Calculated properties

## monoclinic Zr$_{6}$Al$_{2}$GaC$_{3}$ (C2/m)
BEEF-vdW results
density of states within about 0.4 eV of the Fermi energy: 0.407 states/eV per atom
mixing energy relative to Zr$_{2}$GaC and Zr$_{2}$AlC in the R$\bar{3}$m structure: 3.659 meV atom⁻¹

## monoclinic CaHfBi$_{2}$ (C2/m)
PBEsol results
density of states within about 0.4 eV of the Fermi energy: 0.291 states/eV per atom
highest Gamma-point phonon wavenumber of the calculated cell: 181.2 cm^-1

## rhombohedral La$_{3}$Zn$_{3}$Si$_{2}$Ge (R32)
HSE06 results
density of states within about 0.4 eV of the Fermi energy: 0.504 states/eV per atom
polycrystalline shear modulus in the Voigt-Reuss-Hill approximation: 62.09 GPa
VRH-averaged elastic modulus E: 147.1 GPa
highest Gamma-point phonon wavenumber of the calculated cell: 327.7 cm^-1
mixing energy relative to LaZnSi and LaZnGe in the P$\bar{6}$m2 structure: -0.448 meV atom⁻¹
Poisson's ratio ν$_{H}$ in the Hill approximation: 0.185

## Sc3Zr2TiCo6 (Cmmm), +1.2% biaxial strain in the (001) plane
r²SCAN results
remark: doubtful
density of states within about 0.4 eV of the Fermi energy: 0.419 states/eV per atom
spin polarisation in the vicinity of the Fermi level: 47.32 %
largest on-site spin moment: 1.311 Bohr magnetons
elastic strain energy: 3.550 meV atom⁻¹
avg. in-plane stress (+ = tension): 2.995 GPa

## orthorhombic SrMg$_{3}$Ga (Cmcm)
HSE12s results
density of states within about 0.4 eV of the Fermi energy: 0.483 states/eV per atom

## orthorhombic Ba$_{2}$MgCa (Imm2)
PBEsol results
density of states within about 0.4 eV of the Fermi energy: 1.088 states/eV per atom
highest Gamma-point phonon wavenumber of the calculated cell: 136.3 cm^-1

## monoclinic FeTaTeSe$_{2}$ (Pm)
rev-vdW-DF2 results
remark: not the ground state
density of states within about 0.4 eV of the Fermi energy: 0.662 states/eV per atom
spin polarisation in the vicinity of the Fermi level: -27.64 %
largest on-site spin moment: 2.324 Bohr magnetons

## triclinic WPt (P$\bar{1}$)
r2SCAN-L results
density of states within about 0.4 eV of the Fermi energy: 0.573 states/eV per atom

## Ti3Mo3Ge2Si (P-62m)
TPSS results
density of states within about 0.4 eV of the Fermi energy: 0.770 states/eV per atom

## hexagonal Nb$_{2}$CuAg$_{3}$ (P$\bar{6}$m2)
rSCAN results
density of states within about 0.4 eV of the Fermi energy: 0.368 states/eV per atom

## orthorhombic Sc$_{2}$YN$_{3}$ (Cmcm), in the Sc$_{2}$InN$_{3}$ lattice
PBEsol results
density of states within about 0.4 eV of the Fermi energy: 0.051 states/eV per atom

## orthorhombic MoW$_{2}$H$_{3}$ (Cmcm)
LDA results
density of states within about 0.4 eV of the Fermi energy: 0.410 states/eV per atom